Simulation summary

With ωB97M-V//ωB97X-D3(BJ), we obtain for the gas-phase dissociative ionization e⁻ + GaCl3(AsH3) → GaCl3 + AsH3⁺ + 2 e⁻ (remark: not checked against measurements) a thermochemical threshold at 0 K of 10.22 eV.
With PBEsol + Boltzmann transport with a constant mean free path, we obtain for Ni2Ge [P63/mmc] (r2SCAN structure) (remark: the same calculation in r2SCAN missed its lab check; the lattice has imaginary phonons at 295 K in one or more functionals) a Hall carrier density at 295 K from the absolute value of the average Hall coefficient of 10.2 ×10²² cm⁻³ and a Hall mobility per nanometre of carrier mean free path (T = 295 K) of 0.735 cm²/(V s).